| Crystal | Theory | Remark | Work of separation (WoS) [J m-2] | Interfacial work of adhesion (bounded above by 2γ of the metal) [J m-2] | Wetting angle [deg] |
|---|---|---|---|---|---|
| Cu3Au(111) on HfO2(110) (polar orthorhombic hafnia structure) | r2SCAN+rVV10 | this method failed a lab check: a work of adhesion's change between two substrates | 1.29 | 1.29 | 102 |